Computed values

3C-AlN, (110) surface plane, 13.9 Å thick film
functional: HSE06@PBE
ionization potential: 6.58 eV
experiment: AlN (P63mc): ionisation energy = 9.5 eV (air-exposed epitaxial film, unchanged after sputter and anneal, synchrotron ARUPS)

ordered PbS0.5Se0.5 (R-3m), (11-20) surface plane, 8.5 Å thick film
functional: r2SCAN
ionization potential: 4.80 eV

NaBiF4 (R-3m), (11-20) surface, 8.0 Å film
functional: rSCAN
ionization potential: 6.70 eV

ordered InSe0.5S0.5 (P63mc), 2D sheet, 1 layer thick
functional: LDA
remark: doubtful
ionization potential: 6.20 eV

rutile GeO2 (P42/mnm), (100) surface, 11.1 Å film
functional: PBE
ionization potential: 8.47 eV

In5GaAs6 (Cm), (010) surface plane, 13.0 Å thick film
functional: PBE
ionization potential: 4.81 eV

SnPtS2Se2 (P2/m), 2D sheet, 1 layer thick
functional: PBE+D3(BJ)
ionization potential: 5.92 eV

Ga3PAs2 (Imm2), (010) surface plane, 18.0 Å thick film
functional: PBE
ionization potential: 4.96 eV

Al3In2GaSe6, 2D sheet
functional: r2SCAN
remark: doubtful
ionization potential: 6.10 eV

Ge3N4, (0001) film, about 8 Å thick
functional: LDA
ionization potential: 6.25 eV

ordered GaSe0.5S0.5 (Pmn21), (110) surface plane, 10.4 Å thick film
functional: PBEsol
ionization potential: 5.69 eV

Zn3S2Se (R3m), (11-20) surface plane, 7.7 Å thick film
functional: HSEsol
ionization potential: 6.73 eV

MnZnCl4 (C2/m), sheet, 1 layer
functional: vdW-DF
ionization potential: 6.44 eV

SnO (Pnma), 2D sheet, 2L
functional: LDA
ionization potential: 5.40 eV
experiment: SnO (P4/nmm): ionisation energy = 4.65 eV (film, p-type, measured in air, photoelectron spectroscopy in air)

BiSbSe3 (R3m), 2D sheet, 3L
functional: HSE06
remark: doubtful
ionization potential: 5.64 eV

ordered Ge0.5Si0.5O2 (C2221), (110) surface plane, 15.2 Å thick film
functional: optB88-vdW
ionization potential: 8.40 eV